Calculated properties

We ran HSE on a carbon–nitrogen defect pair (C_Si–N_i) in silicon (Si) (charge 0, spin 1/2, about C1 symmetry, nucleus: Si with 1 N at 1.79 Å and 3 Si at 2.33 to 2.45 Å, 3.05 Å from the atom with the most spin) (remark: the isotropic part lacks core polarization) and found that its A_iso(²⁹Si) is -52.6 MHz and its ²⁹Si anisotropic hyperfine parameter b (with A∥ = a + 2b) is -1.74 MHz.